Simulation summary

formula; case; method; remark; ⁶⁹Ga isotropic hyperfine coupling [MHz]; axial hyperfine coupling constant b of ⁶⁹Ga (with A∥ = a + 2b) [MHz]
GaN; Mn incorporated on the Ga sublattice next to F incorporated on the N sublattice, charge +2, spin 2, about Cs symmetry, nucleus: Ga with 4 N at 1.93 to 1.98 Å, 3.13 Å from the atom with the most spin, mean of 2 alike; r2SCAN on HSE06 geometries; "the isotropic part lacks core polarization; in a test radical the isotropic part was over 25% off the all-electron value"; 11.0; 0.67